HSEsol predicts that Hf substituting for Sr (7-fold site) in SrCu [Pnma] (1 in 16) has an electronic density of states near the Fermi level (within about 0.4 eV) of 0.516 states/eV per atom.

r2SCAN+D3(BJ) gives SrB2PtO6 [R-3] a formation energy per atom of -2.23 eV atom⁻¹.

PBEsol predicts that the (110) surface of LiBi₃O₄At₂ [Amm2, #38] (7.9-Å-thick slab) has a γ_surf of 0.50 J/m2.

HSE06 gives Sn substituting for Pb in K2PbSeTe [P-1] (1 in 6) a calculated largest Eg near the Fermi energy of 1.511 eV and a calculated gap between the highest occupied and lowest unoccupied levels of 1.511 eV.

HSE12 predicts that the (101) surface of Sc₂HfRu₃ [P4/mmm, #123] (9.1-Å-thick slab) has a work function of 3.58 eV.

r2SCAN gives Al_{Sn}⁰ in Pt₉AlSn₂ [P4/mmm, #123] (24-atom host supercell) an average displacement of first-nearest-neighbor atoms away from the defect site of -0.043 Å and a maximum change in position of a host atom of 0.072 Å.

r2SCAN predicts that the (010) surface of Y2Rh2Zn [Immm] (5.8 Å film) (remark: doubtful) has an electronic density of states near the Fermi level (within about 0.2 eV) of 0.464 states/eV per atom.

r2SCAN gives the (0001) surface of Au₃Cu₃Ga [P6₃/m, #176] (11.2-Å-thick slab) an electronic density of states near the Fermi level (within about 0.2 eV) of 0.317 states/eV per atom.

HSE06 gives the (10-10) surface of ScMnGe [P-62m, #189] (16.9-Å-thick slab) a calculated band-gap energy of 0.00 eV.

SevenNet-l3i5 (machine-learned potential) predicts that the (010) surface of ordered Mg₀.₅Cd₀.₅S₀.₅Se₀.₅ [Pm, #6] (18.7-Å-thick slab) has a γ_surf of 0.41 J/m2.

r2SCAN predicts that the (11-20) surface of BaOsFeO₆ [P312, #149] (10.2-Å-thick slab) has a mean NN distance of 1.904 Å, a distance between the top and bottom atomic planes of the slab of 11.19 Å and a minimum interatomic distance of 1.668 Å.

SOGGA11 gives Ge_{Be} in beta-BeO (1 out of 16) a substitution energy of 6.99 eV.